{"compound": "Cr5B3", "space_group": "I4/mcm", "system": "at 6 GPa", "method": "DFT-PBEsol", "density of states within about 0.4 eV of the Fermi level [states/eV per atom]": 0.775}